amorphous InGaZnO4 with a low mass density of 4.75 g cm⁻³, O atom (bonded to 1 In, 2 Ga and 1 Zn; to 1 In and 2 Ga without the defect; 3.13 Å from the defect) at interstitial H (charge +1; as a hydroxyl; nearest metals Ga at 2.2 Å, Zn at 2.3 Å, Zn at 2.4 Å, In at 3.1 Å and Ga at 3.1 Å)
functional: r2SCAN meta-GGA
remark: not checked against measurements; a learned potential made the glass; includes a lasting rearrangement of the glass; without the cell's charged background, about 0.2 eV higher per unit of positive charge; with the core hole its sign may differ
initial-state O 1s binding energy relative to the average for oxygen in the defect-free film: 0.68 eV
initial-state oxygen 1s core-electron binding energy minus that of the same atom without the defect: 0.17 eV